Calculated properties

Formula	Symmetry	Case	Method	Remark	Result
Ti5TaAl2C4	P-3m1	neutral Ti vacancy (site 1 of 3), 48-atom cell	N12	-	density of states within about 0.4 eV of the Fermi energy 0.408 states/eV per atom
O3TiW	C2/m	-	SCAN+rVV10	-	density of states within about 0.2 eV of the Fermi energy 0.563 states/eV per atom
Cs2IrCl4Br2	I4/mmm	(100) surface, 14.8 Å film	HSE12	doubtful: this k-mesh is coarse for a metal	E_vac − E_CBM 5.84 eV
Ge3Nb2Ti3	P63/mcm	neutral antisite niobium on the titanium sublattice, vs. pure elements, 32 atoms/cell	GGA-PBEsol	-	defect formation enthalpy ΔHf 0.52 eV
AuInLa3Mg2Pt2	Amm2	(010) slab, 19.7 Å slab	GGA-PBEsol	-	specific surface energy 1.20 J/m²
AuGa2La	Cmcm	-	r²SCAN	-	enthalpy of formation -0.74 eV atom⁻¹
Hf2S10Sn2Zr	Cm	isolated sheet, 1 layer thick	rVV10	-	hole effective mass (harmonic mean over directions) 0.387 mₑ
rhodium(III) oxide	Pbcn	phosphorus atom occupying an oxygen lattice site (site 1 of 2), 1 out of 24	r²SCAN	-	ΔE_sub 2.54 eV
BiTe3Y4	I4/mmm	neutral yttrium monovacancy (next to 1 Bi and 5 Te), 40-atom host supercell	DFT-LDA	-	density of states within about 0.4 eV of the Fermi energy 0.500 states/eV per atom
B2O6PtSr	R-3	-	WC	-	theoretical widest band gap in the vicinity of the Fermi level 2.295 eV; theoretical highest occupied to lowest unoccupied eigenvalue gap 2.295 eV
Se5Zr	Cmcm	isolated sheet, 2 ML	PET-OMAD-S+D3(BJ) (machine-learned potential)	-	cleavage energy Ecl 0.57 J/m²
Nb2V3Mo2	R-3m	(10-11) surface, 7.5 Å film	r²SCAN	-	avg. NN distance rNN 2.561 Å; film thickness t from the outermost nuclear positions 6.525 Å; minimum nearest-neighbour distance 2.486 Å